Calculated properties

According to HSE06-D3(BJ)//r2SCAN+rVV10, the reaction CaCl2(NH3)* + 2 H* (on O) → Ca vacancy holding 2 H + CaCl2(NH3)(g) at a top Ca atom (originally bonded to 5 O) on clean CaO(100) slab (surface area of 1.37 nm² per cell) (remark: not checked against measurements; a state may be metastable) has a desorption energy of the etch product of 4.05 eV. At the ωB97M-V/C-PCM//B3LYP-D4 level, the aqueous cleavage of the Si-N bond of Si(NHSiH3)(OH)2-NHSiH3 (a cluster model of silicon nitride) by water (helped by NH3) (3 further explicit waters, etchant at 1 mol/L, associative path) (remark: this method missed its lab check; ωB97M-V's Si-N barriers are far below those from measured etch rates) shows a Gibbs energy barrier at 25 °C (largest rise from the reactants or any minimum reached first) of 73.4 kJ/mol and a log10 of the Eyring rate per bond in s⁻¹ (25 °C, 1 mol/L of etchant) of -0.1. At the rev-vdW-DF2 level, the band of the bend of OH bonded to Si (one mode per cell) at the reacting site after the step O-HfCl3* + H2O → O-HfCl2(OH)* + HCl (earlier: HfCl4 binds at O-H and loses Cl as HCl) on α-cristobalite SiO2(101) with a single-silanol density of 4.9 nm⁻² (in-plane cell area of 1.6 nm²) (remark: such values missed their lab check in r2SCAN+rVV10; the product may have lower forms) shows a harmonic wavenumber of 870 cm-1. At the PBEsol ΔSCF on HSE06 geometries level, an added O atom (bonded to 2 Si at 1.61 to 1.79 Å with an angle of 148°; 2.6 Å into the amorphous Si3N4 from the interface) at interstitial O (charge -2; 2.6 Å into the amorphous Si3N4 from the interface) in a stack of Si3N4 with an overlayer of SiO2 (remark: atoms' shifts narrowly missed their lab check; one small model of the interface; includes this model's interface dipole) shows a core-level O 1s binding-energy shift (relative to the mean line inside the amorphous SiO2 without the defect) of -2.61 eV, an initial-state part of the O 1s shift (relative to the mean line inside the amorphous SiO2 without the defect) of -1.65 eV and a final-state (screening) part of the O 1s shift (relative to the mean line inside the amorphous SiO2 without the defect) of -0.96 eV. According to PBEsol on HSE06 geometries, the F–Ti complex (F_O–Ti_Hf) in monoclinic HfO2 (charge 0, spin 1/2, on the O site with 3 Hf at a mean 2.08 Å, about C1 symmetry, nucleus: Hf with 7 O at 2.04 to 2.25 Å, 3.32 Å from the atom with the most spin) has a net spin on the atom (in its Voronoi cell) of 0.001 electrons. At the ωB97X-D3(BJ) level, the transition state of the gas-phase abstraction Ru(acac)2(CO)2 + CH3 → Ru(CH3C(O)CHC(CH2)O)(acac)(CO)2 + CH4 (doublet path; acac: acetylacetonate) shows a C-H distance (breaking bond) of 1.30 Å, a C-H Mayer bond order (breaking bond) of 0.56, a C-H distance (forming bond) of 1.40 Å and a C-H Mayer bond order (forming bond) of 0.49. According to r2SCAN meta-GGA, an O atom (bonded to 2 In and 1 Ga; 3.11 Å from the defect) at an O vacancy (charge +2; the missing O was bonded to 2 In, 1 Ga and 1 Zn; nearest metals Zn at 2.2 Å, Ga at 2.3 Å, In at 2.5 Å, In at 2.5 Å and Ga at 3.2 Å) in amorphous phase of In-Ga-Zn-O with 4:1:1 cation stoichiometry (remark: not checked against measurements; a learned potential made the glass; includes a lasting rearrangement of the glass; without the cell's charged background, about 0.2 eV higher per unit of positive charge; with the core hole its sign may differ) has an initial-state O 1s binding-energy shift (relative to its element's mean in the defect-free film) of 0.21 eV and an initial-state O 1s binding-energy shift (relative to the same atom without the defect) of 0.10 eV. According to r2SCAN meta-GGA, the C–H complex (C_i–H_i) in cubic diamond (C) (charge 0, Cs symmetry, local vibrational mode: the 5th highest of 7, mostly of atoms other than the defect's H and C) has a share of the mode's kinetic energy (on a C 1.31 Å from the defect's C) of 0.48, a share of the mode's kinetic energy (on a nearby C, the higher in share of 2 such) of 0.26, a share of the mode's kinetic energy (on a nearby C, the lower in share of 2 such) of 0.16 and a share of the mode's kinetic energy (on the defect's H) of 0.06. According to r2SCAN on r2SCAN+rVV10 geometries, a C atom (bonded to 3 H and C; one of 4 alike) of intact adsorbed Zr(NEtMe)4 on pristine p(2×2)-reconstructed Si(100) with buckled dimers (coverage 0.42 × 10¹⁴ cm⁻²) (remark: partly dissociated, with a bond stretched by over 18%) has a Bader charge of C (ground state) of -0.02 e, a Bader charge of C (with the core hole, counting its charge) of -1.12 e, an adsorbate's gain of Bader electrons with the core hole (which overstates the charge transfer) of 0.21 and a range of the initial-state C 1s shifts over the like atoms (highest less lowest) of 0.23 eV. At the rev-vdW-DF2 level, a single Zn adatom on bare GaAs(110) (remark: the same calculation in r2SCAN+rVV10 missed its lab check on barriers) shows a hopping diffusion barrier in the easiest direction of 0.474 eV and a hopping diffusion barrier in the second easiest direction of 0.551 eV. According to r2SCAN on HSE06 geometries, the Si–Ta complex (Si_Zr–Ta_Zr) in monoclinic ZrO2 (charge 0, spin 1/2, about C1 symmetry, nucleus: O with 1 Si at 1.69 Å and 2 Zr at 2.13 to 2.18 Å, 1.69 Å from the atom with the most spin) (remark: this charge is never the stable one) has a quadrupole coupling eQVzz/h of ¹⁷O of 2.16 MHz and a net spin on the atom (in its Voronoi cell) of 0.049 electrons. At the r2SCAN ΔSCF on r2SCAN+rVV10 geometries level, a Ti atom (in C11H18OTi; bonded to O and 5 C, and to 2 O of the surface) of the adsorbed product of the step O-H* + O-Ti(C5Me5)(OMe)2* → (O)2Ti(C5Me5)(OMe)* + MeOH (earlier: Ti(C5Me5)(OMe)3 binds at O-H and loses OMe as MeOH) on hydroxylated anatase TiO2(001), with 4.7 terminal OH per nm² (coverage 0.78 per nm²) (remark: its lab check passed, but had no case like this; the real surface's full reconstruction is left out; the product may have lower forms; less sure for a transition metal in a compound) shows a core-level Ti 2p3/2 binding-energy shift (relative to the substrate's own line) of -1.28 eV, an initial-state part of the Ti 2p3/2 shift (relative to the substrate's own line) of -1.21 eV and a final-state (screening) part of the Ti 2p3/2 shift (relative to the substrate's own line) of -0.07 eV. At the r2SCAN+rVV10 level, the reaction ZrCl4 → ZrCl3* + Cl* (dissociative adsorption) on bare a-InGaZnO4 (in-plane supercell area of 1.16 nm²) (remark: this method missed its lab check on barriers; one patch of a glass that a learned potential made) shows an activation barrier (from the adsorbed state) of 0.44 eV, a transition-state energy (relative to the separated reactants) of -3.35 eV and a reverse barrier of 0.09 eV. At the r2SCAN+rVV10 level, the reaction Ti-O + H2 → Ti-H + H-O of one molecule with one Ti-O bond in a-SrTiO3 (at one 1.74 Å bond picked as typical, with the attacked Ti bonded to 5 O, and the leaving O to 1 Ti and 3 Sr at angles of 111°, 127° and 142° to the bond, with the molecule beside it, before it reacts) (remark: a learned potential made the glass; other bonds change too) shows a Bader charge of the attacked Ti of 2.26 e, a Bader charge of the leaving O of -1.20 e, a Bader charge of the molecule's attacking H of 0.05 e and a Bader charge of the transferred H of -0.09 e. According to ωB97X-D3(BJ), the gas-phase ligand exchange SiH(N(CH3)2)3 + AlCl3 → SiCl(N(CH3)2)3 + AlHCl2 has a Si-H distance (reacting bond in the first reactant) of 1.49 Å, a Si-H Mayer bond order (reacting bond in the first reactant) of 0.97, a Hirshfeld charge on the Si in the first reactant of 0.41 e, a Al-Cl distance (reacting bond in the second reactant) of 2.07 Å, a Al-Cl Mayer bond order (reacting bond in the second reactant) of 1.27 and a Hirshfeld charge on the Al in the second reactant of 0.54 e. According to r2SCAN molecular dynamics, a recoiling Sb atom in Sb2Te3 (tetradymite structure, bonded to 6 Te, 140-atom cell at 0 K, at r2SCAN+rVV10's lattice, kicked about 3° off [10-10], 42° from pointing at a bonded neighbour, on a line that passes 2.1 Å from the Te atom 2.4 Å ahead) (remark: not checked against measurements; from the kinematics of one head-on collision with a free atom) has a minimum H ion energy to give the threshold recoil (for any lasting damage) of 292 eV, a minimum He ion energy to give the threshold recoil (for any lasting damage) of 77.2 eV, a minimum B ion energy to give the threshold recoil (for any lasting damage) of 31.8 eV, a minimum F ion energy to give the threshold recoil (for any lasting damage) of 20.4 eV, a minimum Ar ion energy to give the threshold recoil (for any lasting damage) of 12.8 eV and a minimum As ion energy to give the threshold recoil (for any lasting damage) of 10.1 eV.